Calculated properties

Fe3PdPtNi7 (space group #47)
functional: EAM (force field)
VRH shear modulus G: 53.48 GPa
Young's modulus E in the Hill approximation: 144.5 GPa
Poisson's ratio (Hill): 0.351
longitudinal wave velocity of the polycrystalline aggregate: 4.726 km s⁻¹
vt (polycrystal): 2.263 km s⁻¹
Debye temperature derived from elastic moduli: 334.1 K

TaMn2In (space group #123)
functional: PET-OMat-S (machine-learned potential)
VRH shear modulus G: 50.84 GPa
Young's modulus E in the Hill approximation: 127.3 GPa
elastic stiffness c11: 122.7 GPa
elastic stiffness c12: 69.31 GPa
elastic stiffness c13: 63.26 GPa
elastic stiffness c33: 132.5 GPa

In5GaAs3Sb3 (space group #156)
functional: MACE-MPA-0 (machine-learned potential)
VRH shear modulus G: 18.79 GPa
Young's modulus E in the Hill approximation: 49.47 GPa
elastic stiffness c11: 75.43 GPa
elastic stiffness c12: 31.86 GPa
elastic stiffness c13: 26.67 GPa
elastic stiffness c33: 82.46 GPa

Pb3HgS4 (space group #1)
functional: PET-OMAD-S (machine-learned potential)
VRH shear modulus G: 18.89 GPa
Young's modulus E in the Hill approximation: 49.16 GPa
Poisson's ratio (Hill): 0.301
longitudinal wave velocity of the polycrystalline aggregate: 2.917 km s⁻¹
vt (polycrystal): 1.556 km s⁻¹
Debye temperature derived from elastic moduli: 176.3 K